DFT results

Task: estimate the MS-B86bl result for PtTa2Te6 [C2/m] (remark: doubtful: it includes the strain energy of another functional's geometry).
Answer: formation enthalpy -0.36 eV atom⁻¹

Q: What does DFT-PBEsol give for trigonal Al5 As4 In1 P2 [P3m1, no. 156]?
A: The hole effective mass (harmonic mean over directions) is 0.268 m₀ and the median optical transition energy is 4.239 eV.

Task: estimate the MVS result for cubic Co2 Cr1 Ge1 [Fm-3m, no. 225].
Answer: magnetization M 1.02 μB per atom

Task: estimate the DFT (r2SCAN) result for tetragonal Mo4 W5 [I4/mmm, no. 139] (under uniaxial strain of +1.5% in the [110] direction).
Answer: density of electronic states g(E) within roughly 0.2 eV on either side of the Fermi level 0.457 states/eV per atom, strain-induced change in total energy 3.911 meV per atom and uniaxial stress (+ tensile, − compressive) 5.321 GPa

Task: estimate the DFT-PBEsol result for orthorhombic Mg4 S7 Sn3 [Imm2, no. 44] (at p = 2 GPa) (remark: doubtful: the gap is so narrow that the bands may be crossed or inverted).
Answer: calculated minimum direct band gap 0.591 eV

Task: estimate the SevenNet-0 (machine-learned potential) result for hexagonal Pb3 Ti5 [P6_3/mcm, no. 193].
Answer: lowest optical-branch frequency at the BZ center (negative for an imaginary mode) 41.82 cm^-1

Task: estimate the HISS result for tetragonal Ta4 W5 [I4/mmm, no. 139].
Answer: calculated E_gap 0.00 eV

Task: estimate the DFT-PBEsol result for In3Ga3NP4As [P1] (+1.5% biaxial strain in the (010) plane).
Answer: strain-induced change in total energy 4.322 meV per atom and average in-plane stress (σxx + σyy)/2 (tensile > 0) 2.148 GPa

Task: estimate the PET-OMat-S (machine-learned potential) result for tetragonal Cu1 P2 U1 [I4/mmm, no. 139].
Answer: formation enthalpy -0.67 eV atom⁻¹

Task: estimate the DFT-PBEsol result for orthorhombic ordered Ti0.75Zr0.25C [Cmmm, no. 65].
Answer: V/N 10.6 Å^3/atom

Task: estimate the MACE-MPA-0 (machine-learned potential) result for cubic Al1 Ir1 Mn1 Nb1 [F-43m, no. 216].
Answer: bulk modulus B0 181 GPa

Q: What does TPSS give for orthorhombic Ca2 Cu1 O4 Sr1 [Cmmm, no. 65] (remark: doubtful: it includes the strain energy of another functional's geometry)?
A: The formation enthalpy is -2.01 eV atom⁻¹.

Q: What does DD-r2SCANH give for monoclinic Ag2 Ca1 Mg2 N6 Si2 Sr1 [C2, no. 5]?
A: The calculated minimum direct band gap is 3.041 eV.

Q: What does MACE-MPA-0 (machine-learned potential) give for monoclinic Ag5 Mn3 [P2/m, no. 10]?
A: The Debye temperature ΘD from the average sound velocity is 237.7 K.

Task: estimate the r2SCAN+rVV10 result for orthorhombic Si2 W1 [Pnma, no. 62] ((001) in-plane biaxial strain of -1.6%).
Answer: calculated E_gap 0.00 eV
As measured, Si2 W1 (hexagonal, P6222) has a band gap of 0.4 eV (film, resistivity vs temperature).

Task: estimate the DFT (r2SCAN) result for rhombohedral Ru5 W2 [R-3m, no. 166].
Answer: density of electronic states g(E) within roughly 0.2 eV on either side of the Fermi level 1.092 states/eV per atom